Q: What does r²SCAN with HSE06 band edges give for a Ni-for-Cu substitution in BaCu2Se2 (Pnma, #62) (4c position, (x, y, z) = (0.08, 0.25, 0.46), growth chemical potentials minimizing the defect's E_form)?
A: The energy of formation for net charge +1 with the electron chemical potential at the VBM is 0.24 eV, the energy of formation for net charge 0 with the electron chemical potential at the VBM is 0.74 eV and the energy of formation for net charge -1 with the electron chemical potential at the VBM is 1.87 eV.

Q: What does HSE give for an In-for-Ga substitution paired with an O-for-N substitution in GaN?
A: The pairing energy (E_F at the VBM, isolated defects minus complex) is 0.13 eV, the pairing energy (E_F at midgap, isolated defects minus complex) is 0.13 eV, the pairing energy (E_F at the CBM, isolated defects minus complex) is 0.13 eV and the pairing energy (neutral pair from neutral constituents, isolated defects minus complex) is 0.13 eV.